Simulation summary

## OSG network (SiCOH) of composition Si22C22O33H66 with as many CH3 groups as silicon atoms, one NO molecule, diffusion bottleneck in a single cell, its center 1.57 Å from the closest atom of the guest-free glass, closest contact d(N–H) = 2.27 Å
rev-vdW-DF2 on r2SCAN+rVV10 geometries results
remark: not checked against measurements; the glass is a bond-switching model; the search can miss sites where the gas takes an electron or reacts; what the saddle joins is unconfirmed; the top is approximate, as no saddle converged
barrier to permeation (highest point of the easiest path through the glass, relative to the free gas): 0.41 eV
barrier to diffusion (highest point of the easiest path through the glass, relative to the lowest site): 0.63 eV

## a-SiOₓ (x = 1.75, Si40O70 model), one He atom, at one cell's bottleneck, in a ring of 7 Si and 6 O atoms, centred 2.45 Å from the nearest atom of the undisturbed glass, closest contact He to O 2.52 Å
r2SCAN on r2SCAN+rVV10 geometries results
remark: not checked against measurements; the glass is a bond-switching model
barrier to permeation (highest point of the easiest path through the glass, relative to the free gas): 0.10 eV
barrier to diffusion (highest point of the easiest path through the glass, relative to the lowest site): 0.11 eV

## amorphous TiO2, one triplet O2 molecule, at one cell's bottleneck, in a ring of 4 Ti and 4 O atoms, centred 1.95 Å from the nearest atom of the undisturbed glass, closest contact O to Ti 2.26 Å
r2SCAN+rVV10 results
remark: not checked against measurements; a learned potential made the glass; bonds of the glass change; the search can miss sites where the gas takes an electron or reacts; the gas is partly an ion, which semilocal DFT favours; a lower path may be missing
barrier to permeation (highest point of the easiest path through the glass, relative to the free gas): 3.16 eV
barrier to diffusion (highest point of the easiest path through the glass, relative to the lowest site): 2.35 eV
zero-point correction to the barrier to permeation: 0.05 eV

## amorphous LaAlO3, one H2 molecule, at one cell's bottleneck, in a ring of 2 Al, 2 La and 4 O atoms, centred 1.13 Å from the nearest atom of the undisturbed glass, closest contact H to O 1.87 Å
rev-vdW-DF2 on r2SCAN+rVV10 geometries results
remark: not checked against measurements; a learned potential made the glass; bonds of the glass change; for the intact gas, which may also react with the glass
barrier to permeation (highest point of the easiest path through the glass, relative to the free gas): 1.29 eV